- a-InGaZnO₄ (cooling rate 3 K/ps), O atom (bonded to 1 In, 1 Ga and 1 Zn; 2.87 Å from the defect) at an O vacancy (charge +2; the missing O was bonded to 1 In, 1 Ga and 2 Zn; nearest metals Zn at 2.1 Å, Zn at 2.3 Å, In at 2.5 Å, Zn at 3.0 Å and Ga at 3.1 Å): HSE06 on r²SCAN geometries (remark: such values missed their lab check; a learned potential made the glass; includes a lasting rearrangement of the glass) quadrupole coupling C_Q of ¹⁷O 5.05 MHz